Calculated properties

crystal & space group & case & method & calculated band gap [eV] \\
\hline
Li3CeBi2 & P-3m1 & under biaxial strain of -1.5% in the (10-10) plane & HISS & 0.29 \\
rhombohedral InAl$_{5}$N$_{6}$ & R3 & - & HSE & 4.30 \\
rhombohedral Mg$_{2}$HgZn$_{2}$Te$_{5}$ & R3m & - & GGA-PBEsol & 0.62 \\
tetragonal YZr$_{2}$NbO$_{8}$ & I$\bar{4}$ & constrained to the LaZr$_{2}$NbO$_{8}$ lattice & r²SCAN & 3.77 \\